According to revPBE, Co2Ni2AlIn3 in I4mm (remark: doubtful: it includes the strain energy of another functional's geometry) has a ΔE_mix vs. P4/mmm CoNiIn2 and P4/mmm CoNiAl2 of 48.58 meV per atom.